First-principles data

According to LDA, LuCrB4 [Cmmm] has an inverse absorption coefficient α⁻¹ at 30.4 nm from time-dependent density functional theory of 12.7 nm, an inverse absorption coefficient α⁻¹ at 58.4 nm from time-dependent density functional theory of 9.3 nm, a TDDFT reflectance at 30.4 nm of 2.06 % and a TDDFT reflectance at 58.4 nm of 23.9 %.
According to LDA, Cs₂AgCeCl₆ [Fm-3m] has an inverse absorption coefficient α⁻¹ at 30.4 nm from time-dependent density functional theory of 75.8 nm, an inverse absorption coefficient α⁻¹ at 58.4 nm from time-dependent density functional theory of 12.4 nm, a TDDFT reflectance at 30.4 nm of 0.42 %, a TDDFT reflectance at 58.4 nm of 5.2 % and a ratio of the absorption depth at 30.4 nm to that at 58.4 nm of 6.1.
According to LDA, HfMnB₄ [P6/mmm] has an inverse absorption coefficient α⁻¹ at 30.4 nm from time-dependent density functional theory of 12.9 nm, an inverse absorption coefficient α⁻¹ at 58.4 nm from time-dependent density functional theory of 7.4 nm, a TDDFT reflectance at 30.4 nm of 1.64 % and a TDDFT reflectance at 58.4 nm of 30.0 %.
At the LDA level, chalcopyrite BeCN₂ shows an inverse absorption coefficient α⁻¹ at 30.4 nm from time-dependent density functional theory of 21.6 nm, an inverse absorption coefficient α⁻¹ at 58.4 nm from time-dependent density functional theory of 4.7 nm, a TDDFT reflectance at 30.4 nm of 2.76 % and a TDDFT reflectance at 58.4 nm of 31.3 %.
According to LDA, HfN2 [I4/mcm] has an inverse absorption coefficient α⁻¹ at 30.4 nm from time-dependent density functional theory of 5.0 nm, an inverse absorption coefficient α⁻¹ at 58.4 nm from time-dependent density functional theory of 5.9 nm, a TDDFT reflectance at 30.4 nm of 5.85 % and a TDDFT reflectance at 58.4 nm of 17.0 %.
According to LDA, KSi₂P₃ [P-4m2] has an inverse absorption coefficient α⁻¹ at 30.4 nm from time-dependent density functional theory of 97.2 nm, an inverse absorption coefficient α⁻¹ at 58.4 nm from time-dependent density functional theory of 27.0 nm, a TDDFT reflectance at 30.4 nm of 0.34 %, a TDDFT reflectance at 58.4 nm of 5.0 % and a ratio of the absorption depth at 30.4 nm to that at 58.4 nm of 3.6.
At the LDA level, AcH₃ (actinium trihydride) [P6₃/m] shows an inverse absorption coefficient α⁻¹ at 30.4 nm from time-dependent density functional theory of 76.2 nm, an inverse absorption coefficient α⁻¹ at 58.4 nm from time-dependent density functional theory of 13.9 nm, a TDDFT reflectance at 30.4 nm of 0.27 %, a TDDFT reflectance at 58.4 nm of 2.9 % and a ratio of the absorption depth at 30.4 nm to that at 58.4 nm of 5.5.
At the LDA level, Rb₂KAlCl₆ [Fm-3m] shows an inverse absorption coefficient α⁻¹ at 30.4 nm from time-dependent density functional theory of 83.1 nm, an inverse absorption coefficient α⁻¹ at 58.4 nm from time-dependent density functional theory of 9.7 nm, a TDDFT reflectance at 30.4 nm of 0.49 %, a TDDFT reflectance at 58.4 nm of 8.8 % and a ratio of the absorption depth at 30.4 nm to that at 58.4 nm of 8.6.